Simulation summary

crystal; symmetry; case; theory; remark; result
Ge2MoCrTe6; -; sheet, +2% uniaxial strain in its plane, at right angles to a shortest lattice vector, other dimensions held; GGA-PBE; -; net magnetization 0.6 μB/atom
monoclinic Br2 Cd1 Cl2 Hg1; P21/m; +1.6% strain along the [010] axis, no transverse cell relaxation; PBE+D3(BJ); -; "avg. NN distance rNN 2.698 Å; shortest Cd–X distance (X in the first shell) 2.660 Å; distance from cadmium to the furthest atom in its first coordination sphere 2.807 Å"
trigonal Cs2NaI3 (cesium sodium iodide); P-3m1; -; PET-MAD-S 1.6 (machine-learned potential); -; bulk modulus K 11 GPa
cubic SrF2; -; +2.4% biaxial (110) strain at constant perpendicular cell length; AM05; -; calculated VBM–CBM gap 6.7 eV
cubic IrSi (iridium silicide); P213; uniaxial strain ε = +0.5% along [001]; CHGNet 0.3.0 (machine-learned potential); without LO-TO splitting; top zone-centre optical mode 224 1/cm
MoSi2-type Au2Al; I4/mmm; at 12 GPa; SevenNet-0 (machine-learned potential); -; lowest optical-branch frequency at the BZ center (negative for an imaginary mode) 67.99 1/cm
tetragonal In2AlAs3 (indium aluminum arsenide); I-4m2; uniaxial strain ε = -2% along [110]; MACE-MPA-0 (machine-learned potential); without LO-TO splitting; top zone-centre optical mode 322 1/cm
cubic perovskite BaZrO3; -; uniaxial strain ε = +1.5% along [001]; r²SCAN; -; electron band mass 0.52 m0
monoclinic InGa4AlSb6 (indium gallium aluminum antimonide); Cm; -; PET-OMat-S (machine-learned potential); without LO-TO splitting; top zone-centre optical mode 302 1/cm
hcp Ag; -; -; PBE+D3(BJ); -; lowest optical-branch frequency at the BZ center (negative for an imaginary mode) 75.12 1/cm
hexagonal TiNbVN3 (titanium niobium vanadium nitride); P-6m2; ordered P-6m2 structure with 0% unlike-atom pairs; MS2; -; calculated VBM–CBM gap 0.0 eV
tetragonal NdAlSi (neodymium aluminum silicide); I41md; +3% biaxial (001) strain at constant perpendicular cell length; GGA-PBE; -; "avg. NN distance rNN 2.713 Å; shortest Al–X distance (X in the first shell) 2.444 Å; distance from aluminum to the furthest atom in its first coordination sphere 2.499 Å"
BaHg; Pm-3m; -1% biaxial strain in the (001) plane; GGA-PBE; -; "density of states within about 0.2 eV of the Fermi energy 0.718 states/eV per atom; Fermi-surface average of vF 6.452 10⁵ m/s; E_strained − E_unstrained 1.310 meV atom⁻¹; mean in-plane stress (negative in compression) -0.482 GPa"
orthorhombic ordered Ge0.5Si0.5O2; Pmn21; [001]–[100] shear strain: +4.5%; r²SCAN; -; "direction-averaged hole mass mh (harmonic mean) 1.289 m0; E_strained − E_unstrained 10.49 meV atom⁻¹; shearing stress 8.732 GPa"
trigonal Ga1 In3 S1 Se3; P3m1; under biaxial strain of +1.5% in the (0001) plane; r2SCAN+rVV10; -; calculated direct band gap 0.593 eV
monoclinic LiCrS2 (lithium chromium sulfide); C2/m; under biaxial strain of -1.6% in the (001) plane; HSE; -; net magnetization 0.0 μB/atom
orthorhombic Ge5 Si1; Imm2; uniaxial strain ε = -1% along [100]; GFN1-xTB (tight binding); -; V/N 24 Å³ per atom
In3Ga4AlAs8; Pm; +2% biaxial strain in the (001) plane; GGA-PBE; -; "length of lattice vector a 6.010 Å; lattice constant b 4.260 Å; lattice constant c 16.62 Å; density ρ 4.876 g/cc; avg. NN distance rNN 2.544 Å; shortest In–X distance (X in the first shell) 2.648 Å"
hessite (Ag2Te); -; -; GGA-PBEsol; -; density of states within about 0.4 eV of the Fermi energy 0.140 states/eV per atom
B2 TiCo; -; -; MEAM (force field); -; ΔE relative to P-6m2 -109.4 meV atom⁻¹
cubic SnS2 (tin sulfide); Fd-3m; uniaxial strain ε = +2% along [110]; revTPSS; -; "E_strained − E_unstrained 1.896 meV atom⁻¹; axial stress under uniaxial loading (tensile positive) 1.278 GPa"
Ga4As3Bi; Pmm2; +1.5% biaxial strain in the (001) plane; PBE+D3(BJ); -; density of states within about 0.2 eV of the Fermi energy 0.014 states/eV per atom
orthorhombic ordered Hf0.75Ti0.25C; Pmmm; -; PET-OMAD-S (machine-learned potential); -; bulk modulus K 234 GPa
FeNi2O4; Fd-3m; +1% biaxial strain in the (001) plane; WC; doubtful; V/N 9 Å³ per atom
orthorhombic As1 In3 Sb2; Imm2; under biaxial strain of +2.25% in the (001) plane; GGA-PBEsol; -; "E_strained − E_unstrained 5.833 meV atom⁻¹; mean in-plane stress (negative in compression) 1.266 GPa"
orthorhombic Ge1 O2 Pb1 S2; Cmmm; -; r2SCAN+rVV10; -; density of states within about 0.2 eV of the Fermi energy 0.501 states/eV per atom
trigonal As2 In4 P1 Sb1; P3m1; ordered P3m1 structure with 40% unlike-atom pairs; GFN1-xTB (tight binding); -; V/N 29 Å³ per atom
TaNb2S6 (tantalum niobium sulfide); -; atomically thin sheet, fixed TaNb2Se6 cell; GGA-PBE; -; density of states within about 0.2 eV of the Fermi energy 0.572 states/eV per atom
trigonal ordered MoSe0.5Te1.5; P3m1; under biaxial strain of +1.5% in the (0001) plane; SCAN; -; calculated direct band gap 0.734 eV
spinel LiV2O4; -; Imma symmetry before relaxation; r²SCAN; -; "density of states within about 0.4 eV of the Fermi energy 0.346 states/eV per atom; spin polarization P close to the Fermi level 95.47 %; largest local spin magnetic moment μ_spin 1.424 μ_B"
MnBO3; R-3; -; LAK; doubtful: it includes the strain energy of another functional's geometry; enthalpy of formation -2.4 eV/atom
orthorhombic Ge2 Hf1 O8 Zr1; Amm2; -; MACE-MPA-0 (machine-learned potential); -; V/N 11 Å³ per atom